DFT results

ωB97M-V//ωB97X-D3(BJ) run on the gas-phase dissociation GeHMe⁻ → GeH + CH3⁻ (remark: not checked against measurements) finished: E_diss at 0 K = 3.34 eV
r²SCAN+rVV10 on r²SCAN geometries run on interstitial Ca in fluorinated silica glass (SiOF) containing 7% F, charge +1, Fermi level at mid-gap, mean over cells' lowest sites (remark: not checked against measurements; the glass is a bond-switching model; charge or spin leaves the guest in some cells) finished: incorporation energy with respect to bulk Ca = -0.98 eV, dissolution energy with respect to a free Ca atom = -3.22 eV
rev-vdW-DF2 run on GeF₄ in the solid state, molecular crystal, space group I-43m, 1 formula unit per primitive cell (remark: this method missed its lab check on differences between like compounds; this functional's sublimation energies depend on the pseudopotentials) finished: static sublimation energy without vibrational contributions = 35.8 kJ mol⁻¹, enthalpy of sublimation at 298 K = 30.8 kJ mol⁻¹, negative of the intermolecular contribution to the lattice energy (−U_inter) = 35.8 kJ mol⁻¹, ΔE_relax (isolated molecule, crystal geometry → optimized geometry) = 0.0 kJ mol⁻¹
HSE06 on r²SCAN+rVV10 geometries run on cubic rocksalt (B1) GaN with 16.7% indium substitution on the cation sublattice, stress-free, one quasi-random Ga40In8N48 cell (remark: this method missed its lab check) finished: calculated bandgap (counting any defect levels) = 1.90 eV
r²SCAN + T-matrix and Boltzmann transport run on zinc blende AlP, Co_{Al}, charge -1, 3 unpaired electrons, no free-carrier scattering, 1e20 defects/cm³ (remark: this method missed its lab check on dopants that give free carriers; leaves out scattering by the defect's spin or reorientation) finished: κ_L (300 K, defect mass perturbation only) = 72.6 W/m·K
r²SCAN+rVV10 run on non-polar orthorhombic (Pbcn) HfO2, clamped to the polar phase's (001) plane at +2% biaxial strain, in its own lowest orientation (remark: not checked against measurements) finished: minimum pseudocubic lattice parameter = 5.119 Å, intermediate edge length of the pseudocubic cell = 5.336 Å, pseudocubic long-axis length = 5.524 Å
HSE run on S-substitutional Te in freestanding ML 2H-WS₂ finished: most stable charge state for E_F at midgap = 0.00 e, sole stable charge state = 0.00 e
r²SCAN+rVV10 run on a shorted capacitor of polar (Pca21) Hf0.5Zr0.5O2 (001) between C-ended TaC(111) electrodes, 8 cation planes thick, ordered alloy, rock-salt TaC strained to fit the film, single domain, polarization counted from cubic fluorite, at the interface that the polarization points away from (remark: not checked against measurements; an electrode reconstructed; an interface reacted) finished: out-of-plane separation Δz between the film's outermost cations and the electrode's terminating plane = 1.99 Å, buckling of the first electrode layer = 0.87 Å, Q_Bader/A of the electrode's nearer half = 2.34 e/nm², mean QTAIM charge of the outermost O atoms in the film = -1.25 e, height of the film's outermost O atom relative to its last cation plane = 2.47 Å
r²SCAN+rVV10 run on Si₀.₅Ge₀.₅(100)-(2×1) surface with one H on each dimer atom, after F has replaced 3.3 H per nm², 1.23 nm² cell (remark: from a provisional projection; one random arrangement of the alloy) finished: ICOHP_avg of unbroken back bonds to Ge and Si (pre-modification, surface Si that bonds to 1 added F) = -5.32 eV, mean ICOHP of the unbroken Si–Ge and Si–Si backbonds after surface modification (surface Si bound to 1 of the added F atoms) = -5.45 eV
r²SCAN+rVV10 run on otherwise clean Si(001)-(2×1) with one subsurface Sn atom directly below the reaction site, reaction Cl* + H* → HCl(g) (recombinative desorption) at the two atoms of one dimer (Si-Cl and Si-H), 2.36 nm² cell (remark: not checked against measurements) finished: reaction energy to the separated products = 2.87 eV, reaction energy, final state = products on the surface before desorption = 2.58 eV, desorption energy E_des (gaseous product) = 0.29 eV
DD-PBE0 run on interstitial O in non-crystalline Ga-Zn oxide of metal ratio Ga:Zn = 1:1, at a site where it rests at charge 0 as a peroxide ion, with O bonded to Zn at 1.99 Å, Ga at 2.01 Å, and O bonded to Ga at 1.89 Å (remark: a learned potential made the glass; not checked against measurements, and a related check on crystals missed; a single hole may be bound too weakly; one site in one model; includes a lasting rearrangement of the glass) finished: correlation energy U = -0.51 eV
rev-vdW-DF2 run on H2 adsorbed on Al-terminated θ-CuAl2(001) precovered with 15.7 Al per nm², 1.46 nm² cell (remark: this method missed its lab check on clean surfaces; a stray imaginary mode, so a lower structure may lie near) finished: adsorption energy E_ads (negative = bound) = -0.05 eV, E_ads − E_ads(clean surface), positive if weaker = 0.00 eV
r²SCAN + harmonic transition-state theory run on Au (Fm3̄m, no. 225), H interstitial migration, no tunneling, under 1 bar of H2, as if the solution stayed dilute and no compound formed (remark: this method missed its lab check on activation energies) finished: log₁₀[Φ/(atoms m⁻¹ s⁻¹)] at 100 °C = 5.6, log₁₀[Φ/(atoms m⁻¹ s⁻¹)] at 400 °C = 11.8, log₁₀[Φ/(atoms m⁻¹ s⁻¹)] at 800 °C = 14.7
RPBE//rev-vdW-DF2 run on reaction dmap* + H2O* → Hdmap* + OH* on Cu(111), Hdmap: 1-dimethylamino-2-propanol, dmap: 1-dimethylamino-2-propoxide finished: activation barrier from reactants adsorbed at infinite separation = 0.22 eV
GGA-PBEsol run on YSi (Cmcm), off-center Cl on Si's site (remark: not checked against measurements) finished: formation energy above that of the most favorable Cl site, at the Y-rich extreme where the formation energy of a native defect falls to zero = 0.00 eV, formation energy above that of the most favorable Cl site, at the Si-rich extreme where the formation energy of a native defect falls to zero = 1.05 eV, defect formation energy relative to the lowest-energy Cl site, with chemical potentials halfway between their extremes = 0.00 eV
r²SCAN-D4/SMD//B3LYP-D4 with no outer waters and a literature proton hydration energy run on aqueous conversion of Ta(SO₄)(OH)₃(H₂O)₂, HSO₄⁻ and H⁺ into Ta(SO₄)₂(OH)(H₂O)₃ plus H₂O, ligand, in any protonation state: sulfate (remark: not checked against measurements, and ωB97M-V/SMD's mean absolute error on binding constants is 8.1 log units) finished: decimal logarithm of the equilibrium constant K at 25 °C = -9.6
r²SCAN run on asymmetric Σ3 (110)//(114) tilt boundary about [11̄0] in BCC Fe (remark: this method missed its lab check; r2SCAN probably overstates its magnetism; a lower structure may exist) finished: grain boundary energy per unit area = 1.132 J/m2, ΔV/A = 0.19 Å
r²SCAN+rVV10 run on rock salt GaN with Mg on 16.7% of the cation sites and Hf on 16.7% of the cation sites, stress-free, one quasi-random Ga32Mg8Hf8N48 cell finished: effective coordination number of gallium = 5.8, average bond length l_av of Ga = 2.125 Å, effective coordination number of hafnium = 5.9, average bond length l_av of Hf = 2.171 Å, effective coordination number of magnesium = 5.9, average bond length l_av of Mg = 2.191 Å
r²SCAN run on titanium-doped HfO₂, antipolar orthorhombic phase (Pbca), dopant concentration 6.25% of cation sites, clamped to the polar phase's (111) plane at +3% biaxial strain, in its own lowest orientation, one quasi-random Hf30Ti2O64 cell (remark: not checked against measurements) finished: minimum pseudocubic lattice parameter = 5.063 Å, intermediate edge length of the pseudocubic cell = 5.108 Å, pseudocubic long-axis length = 5.288 Å
ωB97M-V//r²SCAN+rVV10 run on HfF4(100), reaction HfCl* + F* + SiCl4(g) → HfCl2* + SiFCl3(g) at a top Hf atom (originally bonded to 6 F), 1.52 nm² cell (remark: not checked against measurements; a state may be metastable) finished: energy change on ligand uptake = -0.21 eV
DD-PBE0 on HSE06 geometries run on 4H-SiC, Oᵢ–V_{Si} pair, 4H polytype, charge -1, spin 1/2, on the hexagonal site of Si, about Cs symmetry, nucleus: Si with 4 C at 1.87 to 1.90 Å, 4.56 Å from the atom with the most spin, mean of 2 alike finished: site spin magnetisation (Voronoi-cell integration) = 0.008 electrons
r²SCAN+rVV10 run on pristine W(110), inhibitor layer of methanesulfonic acid (bound by MeSO3H → CH3SO3* + ½ H2), 1.48 nm² cell (remark: this method missed its lab check on layers' densities and losses) finished: areal density at saturation (limit: no sites left, or further molecules bound more than 2.0 eV less strongly than the first) = 6.1 molecules per nm²
a mean-field microkinetic model on r²SCAN+rVV10//rev-vdW-DF2 (worse than guessing on published processes) run on thermal ALD of Mo3Si on Si-terminated Mo3Si(110) from MoI4, then SiH3N(CH3)2, doses: 10 Pa for 2 s then 100 Pa for 10 s, with 5 s purges (remark: this model missed its lab check; growth from the precursor alone may be false; some by-products' volatility is assumed; saturation is unsure, as dense layers rebuild the surface; unlimited, CVD-like growth from an endless supply of gas, off the film's composition, with solid C favoured) finished: net Mo atom uptake per ALD cycle at 400 °C = 240 atoms/nm², net Si atom uptake per ALD cycle at 400 °C = 490 atoms/nm²
HSE06-D3(BJ)//r²SCAN+rVV10 run on β-Si₃N₄(0001) with 6.0 surface NH₂ and 6.0 surface NH species per square nanometre, reaction N-MoCl4* + NH3 → N-MoCl3(NH2)* + HCl (co-reactant's ligand exchange; following N-H* + MoCl5 → N-MoCl4* + HCl; the grafted Mo is bonded to one N of the surface; one surface proton has also moved), 1.50 nm² cell (remark: r2SCAN+rVV10 missed its lab check on barriers; other bonds change too) finished: reverse barrier from the adsorbed products = 0.53 eV, overall energy barrier including desorption (largest rise from any state to a later one) = 1.55 eV
rev-vdW-DF2 run on CHCHCHC adsorbed on Si-terminated CoSi2(111) (remark: this method missed its lab check) finished: formation energy relative to CH₄(g) and H₂(g) = 5.08 eV
r²SCAN run on β-Ga₂O₃, Mg_{Ga}, in its lowest form at each charge (remark: not checked against measurements) finished: lowest diagonal component of the elastic dipole tensor in its principal axes, for charge state -1 and a Fermi level at the valence band edge (positive if it swells the crystal) = 3.1 eV, second-largest principal value of the elastic dipole tensor P_ij at q = -1 with the Fermi level at the valence band edge (positive sign for expansion) = 3.7 eV, maximum principal elastic dipole, charge -1, E_F − E_VBM = 0 (positive for expansion) = 3.8 eV
rev-vdW-DF2 run on isolated bismuth adatom on an unsupported 2H-WSe₂ monolayer (remark: not checked against measurements) finished: E_form of the neutral state, Bi-rich limit (μ_Bi = bulk Bi) = 2.45 eV
ωB97X-D3(BJ) run on gaseous Si2Me6, name: hexamethyldisilane finished: Hirshfeld charge of the central Si atom = 0.28 e, stockholder (Hirshfeld) charge on each methyl ligand = -0.09 e, Hirshfeld charge on the trimethylsilyl ligand = 0.00 e
optB88-vdW//r²SCAN+rVV10 run on clean amorphous Al₂O₃, RuO4 adsorbed, 1.11 nm² cell (remark: not checked against measurements; one patch of a glass that a learned potential made) finished: energy of molecular adsorption, with negative values meaning bound = -1.45 eV
r²SCAN run on 12.5 cat.% Ge-doped tetragonal ZrO₂ (P42/nmc), dopants filling adjacent cation planes in turn normal to the polar-phase b axis, stress-free, Zr28Ge4O64 cell (remark: not checked against measurements) finished: minimum pseudocubic lattice parameter = 5.034 Å, intermediate edge length of the pseudocubic cell = 5.089 Å, pseudocubic long-axis length = 5.192 Å
r²SCAN-D4//PBE0-D3(BJ) run on gas-phase reaction SeEt2 + NH3 → SeEt(NH2) + C2H6 (remark: not checked against measurements) finished: reaction enthalpy at 298 K = 37.1 kJ mol⁻¹
LC-ωPBE-D3(BJ)/SMD//B3LYP-D4 with no outer waters run on aqueous conversion of [Te(OH)3(H2O)2]⁺ (distorted square pyramidal, singlet) to [Te(OH)3(H2O)3]⁺ (octahedral, singlet), balanced by liquid water (remark: not checked against measurements) finished: standard Gibbs free energy change at 25 °C = 8.2 kJ mol⁻¹